Computed values

* orthorhombic Sb2Se3 [Pnma, no. 62], neutral missing Se atom: r2SCAN+rVV10 change in total supercell magnetisation on introducing a vacancy 0.00 μ_B
* NaHf3N4 [P6_3/mmc, no. 194]: PBEsol atomic volume 12 Å3/atom
* Sr2MnTeO6 [P21/c], (010) surface: the study of adsorption in HSE06+D4 (starting from r2SCAN's structures) E_ads of OH (HSE06+D4) -0.51 eV
* Zr8ON2 [C2/m, no. 12], (001) surface: r2SCAN+rVV10 specific surface energy 2.0 J m⁻²